Computed values

* Ge2Ta2O7 (Cmc21): r2SCAN meta-GGA energy above hull (E_hull) 160 meV atom⁻¹, E_coh 6.26 eV per atom, density ρ 7.08 g/cm3, formation energy with SOC -2.298 eV per atom
* CuV(PO4)2 (P21/m): r2SCAN meta-GGA me* 5.80 m0
* K2RbCsI4 (P2/m): r2SCAN+rVV10 energy above hull (E_hull) 17 meV atom⁻¹, E_coh 2.87 eV per atom, density ρ 3.50 g/cm3, formation energy with SOC -1.694 eV per atom
* Pa2CePbO8 (I-4m2): r2SCAN shifted to the HSE06 gap no(589 nm) 2.50, refractive index along the c axis at 589 nm 2.44
* Zn2PtSc2 (Cmmm): r2SCAN meta-GGA intensity reflection coefficient at 450 nm 38 %, intensity reflection coefficient at 550 nm 49 %, intensity reflection coefficient at 633 nm 57 %, intensity reflection coefficient at 650 nm 59 %
* GaBa2SbS5 (Cmc21): r2SCAN+rVV10 closest Ga–S contact distance 2.24 Å, closest Sb–S contact distance 2.46 Å, closest Ba–S contact distance 3.11 Å
* InAg5Mg4 (P4/mmm): r2SCAN meta-GGA mean net atomic charge of Mg from Bader analysis 1.56 e, mean net atomic charge of Ag from Bader analysis -1.29 e, mean net atomic charge of In from Bader analysis 0.20 e
* ZnIr3Ti4 (Fmmm): r2SCAN meta-GGA g(EF) 0.81 per eV per atom
* Nb6InTe3Se5 (P-6): r2SCAN meta-GGA g(EF) 0.28 per eV per atom
* C8H7NO3S (P21/m): r2SCAN+rVV10 stiffness matrix element C44 4.3 GPa, stiffness matrix element C55 3.3 GPa, stiffness matrix element C66 4.6 GPa, stiffness matrix element C15 1.2 GPa, stiffness matrix element C25 0.1 GPa, stiffness matrix element C35 1.6 GPa
* In4Au4Ba3 (Immm): r2SCAN meta-GGA barium 5d density of states at the Fermi energy per eV per barium atom 0.66, gold 5d density of states at the Fermi energy per eV per gold atom 0.085, indium 5s density of states at the Fermi energy per eV per indium atom 0.056, indium 5p density of states at the Fermi energy per eV per indium atom 0.88
* Y2SrSi2S8 (Cc): r2SCAN meta-GGA electric field gradient Vzz at Sr -3.76 ×10²¹ V/m², Sr-site field-gradient asymmetry parameter 0.74, unsigned quadrupole coupling constant (QCC) of Sr 27.7 MHz, highest NQR transition frequency for Sr 4.41 MHz
* Sr3CoTi2O9 (P-3m1): r2SCAN+U mean net atomic charge of Sr from Bader analysis 1.63 e, mean net atomic charge of Co from Bader analysis 1.73 e, mean net atomic charge of Ti from Bader analysis 2.35 e, mean net atomic charge of O from Bader analysis -1.26 e
* Al5GaZn6 (Cmmm): r2SCAN meta-GGA imaginary part of the interband dielectric function at 3 eV 9.2, imaginary part of the interband dielectric function at 5 eV 1.3
* ZrCaAs (I4/mmm): r2SCAN meta-GGA imaginary part of the interband dielectric function at 3 eV 8.5, imaginary part of the interband dielectric function at 5 eV 8.1
* NiCaC2 (Amm2): r2SCAN meta-GGA ωp 0.46 eV, square root of the mean-square Fermi velocity 1.18 ×10⁵ m/s, interconnect figure of merit ρλ 295 ×10⁻¹⁶ Ω m², minimum plasma frequency 0.38 eV, maximum Drude plasma frequency 0.53 eV, ρλ product along the best axis 228 ×10⁻¹⁶ Ω m²
* Cs2TiB2O6 (R-3m): r2SCAN meta-GGA closest B–O contact distance 1.38 Å, closest Ti–O contact distance 1.97 Å, closest Cs–O contact distance 2.94 Å
* InPdTb (P-62m): r2SCAN meta-GGA spectral position of the reflectivity minimum 410 nm, R at the reflectance dip 43 %
* CuPS (Pnma): HSE06 + spin-orbit coupling me* 0.43 m0
* Ir2RhO6 (P321): r2SCAN meta-GGA closest Ir–O contact distance 1.96 Å, closest Rh–O contact distance 1.97 Å
* LaLiCs2I6 (P-3m1): HSE06 hybrid DFT theoretical energy band gap 3.92 eV
* ScIr4ZnGa2 (P4/mmm): r2SCAN meta-GGA CIELAB lightness 74, a* coordinate in CIELAB color space -2, CIELAB b* -5, chroma C* 5
* AlAuCa2 (P21/m): r2SCAN meta-GGA ωp 3.90 eV, square root of the mean-square Fermi velocity 4.77 ×10⁵ m/s, interconnect figure of merit ρλ 17.5 ×10⁻¹⁶ Ω m², minimum plasma frequency 2.28 eV, maximum Drude plasma frequency 5.68 eV, ρλ product along the best axis 9.12 ×10⁻¹⁶ Ω m²
* double perovskite MgBa2TeO6: r2SCAN meta-GGA average Bader volume of Ba 21.1 Å^3, average Bader volume of Mg 4.8 Å^3, average Bader volume of Te 8.3 Å^3, average Bader volume of O 13.2 Å^3
* Bi3Rh4La2 (Cmce): r2SCAN meta-GGA formation enthalpy -0.60 eV per atom
* Rh2RuYB (P4/mmm): r2SCAN meta-GGA modulus of rigidity 110 GPa, Young's modulus of elasticity 278 GPa, Poisson ratio (ν) 0.27, density ρ 9.28 g/cm3, incompressibility K 201 GPa, universal anisotropy 0.29
* PbTm2Se4 (Pnma): r2SCAN+rVV10 m*_DOS (electrons) 4.2 m0, 300 K effective density of conduction-band states NC 2.1e+20 cm⁻³, energy of the next conduction band above the lowest one 0.00 eV, effective mass of holes 1.0 m0, effective hole mass for density of states calculations 1.3 m0, Nv at 300 K 3.8e+19 cm⁻³
* Zn2Ag4MgLa (R-3m): r2SCAN meta-GGA atomic volume 19.8 A^3/atom
* Rh2CuSi (P4/mmm): r2SCAN meta-GGA CIELAB lightness 77, a* coordinate in CIELAB color space 1, CIELAB b* 0.00, chroma C* 2
* Bi2CaSe4 (Cmcm): r2SCAN+rVV10 unsigned quadrupole coupling constant (QCC) of Bi 105 MHz, highest NQR transition frequency for Bi 17.5 MHz
* SbP2O6F (C2/c): r2SCAN shifted to the HSE06 gap static index of refraction (electronic only) 1.66, high-frequency dielectric constant ε∞ 2.74, RI at 589 nm 1.68, long-wavelength birefringence 0.058, birefringence value (Δn) at λ = 589 nm 0.065, V-number 38
* Mo2Ti4C3P3 (C2/c): r2SCAN meta-GGA modulus of rigidity 147 GPa, Young's modulus of elasticity 359 GPa, Poisson ratio (ν) 0.22, density ρ 5.68 g/cm3, incompressibility K 215 GPa, universal anisotropy 0.34